## orthorhombic Lu₂Mo₃O₁₂
DFT-r2SCAN results
magnetic moment: 0.00 Bohr magnetons per atom

## CrIn2SnAs4 (I-42m), (111) surface
r2SCAN+rVV10 results
surface energy per unit area: 0.75 J m-2

## PbCd2Te4 (I-42m), (105) surface
r2SCAN+rVV10 results
surface energy per unit area: 0.28 J m-2

## NaAgAu₂Hf₂O₆ (C2/m)
DFT-r2SCAN results
magnetic moment: 0.00 Bohr magnetons per atom

## NaSc8HfW3C9F6 (Cm)
DFT-r2SCAN results
ΔHf: -1.68 eV per atom

## InBrCl₂ (P4₂/mnm)
r2SCAN+rVV10 results
CBM effective mass: 0.43 m₀

## Ta₂Co₃Al (R3̄m)
DFT-r2SCAN results
magnetic moment: 0.27 Bohr magnetons per atom

## PbO (Pnma)
DD-r2SCANH with spin-orbit coupling results
calculated VBM–CBM gap: 3.06 eV
observed: PbO (tetragonal, P4/nmm): band gap 1.9 eV (indirect)

## Ag₂BeSiSe₄ (I4̄)
DFT-r2SCAN results
ρ_calc: 5.29 g/cm³
E_compound − E_competing phases: 17 meV atom⁻¹
cohesive energy (E_coh): 3.52 eV per atom

## kotoite-type Mg₃(BO₃)₂, (011) facet
r2SCAN+rVV10 results
ionisation energy: 6.64 eV

## HfNb2C3 (Immm), (103) surface
DFT-r2SCAN results
work function φ: 3.44 eV

## ilmenite-type ZnTiO₃ (R3̄)
r2SCAN+U results
bulk elastic modulus: 194 GPa

## KBa₁₅Sr₇GdAs₁₆ (P1), (001) facet
DFT-r2SCAN results
surface energy per unit area: 0.43 J m-2

## BiSbTeSe₂ (R3m), neutral bismuth monovacancy
r2SCAN+rVV10 results
net magnetic moment of the vacancy supercell relative to the pristine supercell: 0.00 μB

## CsCl-type RhIn (Pm3̄m), (110) facet
DFT-r2SCAN results
surface energy per unit area: 1.18 J m-2

## Ba₂HfOsO₆ (Fm3̄m)
DFT-PBEsol results
volume: 13.5 Å^3/atom